formula & space group & system & functional & volume [Å³ per atom] \\
\hline
Ru₂PtAgAl₆ & #38 & - & HSE06 & 14.2 \\
Cu$_{7}$Ag$_{2}$ & P$\bar{3}$1m, #162 & - & r2SCAN & 12.8 \\
CdGeTe & P3m1, #156 & - & r²SCAN+rVV10 & 25.4 \\
Gd$_{3}$AlO & P$\bar{4}$m2, #115 & - & HSE06 & 22.0 \\
Fe$_{2}$Co$_{3}$Pt & P$\bar{3}$m1, #164 & ε_[0001] = +2.4%, uniaxial & PBEsol & 11.8 \\
TiAuTl$_{2}$ & P4/mmm, #123 & - & SCAN+rVV10 & 19.8 \\
Y$_{4}$Zn$_{4}$AlPb & P4/m, #83 & -0.8% (100) biaxial strain & PET-MAD-S 1.6 (machine-learned potential) & 22.0 \\
Fe$_{2}$Co$_{4}$Si$_{3}$Ge & Pmm2, #25 & ε_[001] = +2%, uniaxial & PET-OMat-S (machine-learned potential) & 12.2 \\
MnAu$_{9}$Cu$_{2}$ & P4/mmm, #123 & - & PBEsol & 16.2 \\
Ga$_{8}$As$_{3}$Sb$_{5}$ & P3m1, #156 & - & PET-OMAD-S (machine-learned potential) & 26.3 \\
Ca$_{2}$BiPO$_{6}$ & Cmc2$_{1}$, #36 & - & HSE06 & 14.3 \\
In$_{3}$PAs$_{2}$ & Imm2, #44 & +0.8% (001) biaxial strain & r2SCAN & 27.7 \\